We ran r²SCAN on metamunirite (VNaO<sub>3</sub>) and found that its ρ is 2.96 g/cm³, its energy relative to the most stable decomposition products is 10 meV/atom and its cohesive energy of the solid is 5.35 eV atom⁻¹. Measurements on it find a density of 2.877 g/cm³ (β, metamunirite, synthetic, specific gravity).
We ran r2SCAN0 on triclinic LiSr<sub>15</sub>O<sub>32</sub> (P1) and found that its enthalpy of formation is -1.97 eV atom⁻¹.
We ran r²SCAN on MgSc2Ga2O7 (P63mc) and found that its mean atomic volume is 11.1 Å³ per atom.
When orthorhombic VCuK<sub>2</sub>Se<sub>4</sub> (Fddd) is calculated with evGW0 from r2SCAN, the evGW0 direct band gap is 2.40 eV.
We ran r²SCAN on tetragonal SnIr<sub>2</sub>Zr<sub>2</sub>Te (P-4m2) and found that its enthalpy of formation is -0.99 eV atom⁻¹.
When Cs4Ti3Cl10 (Cmce) is calculated with r2SCAN+U, the maximum on-site magnetic moment is 1.61 Bohr magnetons, the volume magnetization μ<sub>0M</sub> is 0.00 T and the energy by which FM order is favored over the best competing order is -8 meV per magnetic atom.
When trigonal Sc<sub>6</sub>Tl<sub>2</sub>Sb<sub>3</sub>Se<sub>6</sub> (0001) (P-31m) (slab: large) is calculated with r²SCAN, the O adsorption energy (r2SCAN) is 1.52 eV.
We ran HSE06 on triclinic ScS<sub>2</sub> (P-1) and found that its calculated E<sub>g</sub>^dir is 2.67 eV.